Calculated properties

| Crystal | Space group | Theory | Result |
|---|---|---|---|
| tetragonal ordered Cd0.5Zn0.5Se | P-4m2 | PBEsol, with HSE06's band energies | τm (holes) 26 fs; mobility of holes in the c direction for tetragonal, trigonal or hexagonal symmetry 50 cm² V⁻¹ s⁻¹; full-matrix-element hole mobility along the axis where it is largest 72 cm² V⁻¹ s⁻¹; thermopower magnitude at a hole density of 10¹⁸ cm⁻³ from the same model 420 uV/K; hole DOS effective mass from the HSE06 band structure 0.57 mₑ; electron mobility perpendicular to the c axis in a tetragonal, trigonal or hexagonal crystal 840 cm² V⁻¹ s⁻¹ |
| rhombohedral MoTe2 | R3m | PBEsol, with HSE06's band energies | τm (holes) 34 fs; full-matrix-element hole mobility along the axis where it is largest 63 cm² V⁻¹ s⁻¹; thermopower magnitude at a hole density of 10¹⁸ cm⁻³ from the same model 470 uV/K; hole DOS effective mass from the HSE06 band structure 1.37 mₑ; hole weighted mobility μw (mobility × DOS mass^(3/2)) 77 cm² V⁻¹ s⁻¹; hole mobility perpendicular to the c axis in a tetragonal, trigonal or hexagonal crystal 63 cm² V⁻¹ s⁻¹ |
| orthorhombic Ca2GeSe2S2 | Ama2 | PBEsol, with HSE06's band energies | τm (holes) 10 fs; full-matrix-element hole mobility along the axis where it is largest 17 cm² V⁻¹ s⁻¹; thermopower magnitude at a hole density of 10¹⁸ cm⁻³ from the same model 470 uV/K; hole DOS effective mass from the HSE06 band structure 1.10 mₑ; electron mobility weighted by the density-of-states effective mass to the power 3/2 16 cm² V⁻¹ s⁻¹; ambipolar mobility 21.7 cm² V⁻¹ s⁻¹ |